Compound  Space group  System  Method  Calculated minimum direct energy gap [eV]
Rb3ClBr2  P-3m1  on the lattice of Cs3ClBr2  SOGGA11-X  6.340